MnCo3Ga2 (space group P-3m1), point defect Co_Ga^× (site 1 of 3), 36-atom cell
functional: DFT (r2SCAN)
density of states N(E) averaged over approximately E_F ± 0.4 eV: 0.600 states/eV per atom
spin polarisation near the Fermi level: 4.88 %
total magnetic moment per cell: 35.77 μ_B
largest on-site spin moment: 3.248 μ_B

Mg2Ga2S5 (space group P-3m1)
functional: HISS
computed lowest direct bandgap: 2.960 eV
directionally averaged hole effective mass (harmonic mean): 0.813 m_e

CeAgGe (space group P63mc), (11-20) surface plane, 9.0 Å film
functional: DFT-PBEsol
average nearest-neighbor distance: 2.729 Å
height difference between the highest and lowest nuclei in the film: 6.926 Å
minimum interatomic distance: 2.594 Å

CoRhAs2 (space group P21/m), (010) surface plane, 5.3 Å film
functional: PET-OMat-S (machine-learned potential)
surface energy: 1.11 J/m²

Ga4N2PAs (space group Pm), point defect V_P^×, 32-atom cell
functional: PBEsol+D3(BJ)
density of states N(E) averaged over approximately E_F ± 0.4 eV: 0.108 states/eV per atom

La3ZnIn2 (space group P4/mmm), (101) surface, 10.8 Å film
functional: MS-B86bl
remark: doubtful: it includes the strain energy of another functional's geometry
surface energy: 0.97 J/m²

TaW4Ir5 (space group P4/mmm), (110) surface, 5.9 Å film
functional: r2SCAN+rVV10
surface energy: 4.00 J/m²

CaCu12 (space group C2/m), neutral Cu vacancy (site 1 of 3), 26-atom cell
functional: r2SCAN+D4
density of states N(E) averaged over approximately E_F ± 0.4 eV: 0.300 states/eV per atom

MgZn3S2Te2 (space group P3m1), point defect Al_Mg (next to 3 S and 1 Te), 1 in 6
functional: DFT (r2SCAN)
remark: doubtful
computed largest eigenvalue gap in the neighborhood of the Fermi level: 0.538 eV

L12 TiRh3, point defect Sc_Ti, 1 in 8
functional: MS0
remark: doubtful: it includes the strain energy of another functional's geometry
ΔE_sub: 0.45 eV

Ti2PtAl3 (space group Cmmm)
functional: hybrid DFT (HSE06)
remark: doubtful: it includes the strain energy of another functional's geometry
formation energy from the elements: -0.76 eV atom⁻¹

Na2H6PtO6 (space group P-3)
functional: DFT (LDA)
remark: doubtful: it includes the strain energy of another functional's geometry
formation energy from the elements: -1.37 eV atom⁻¹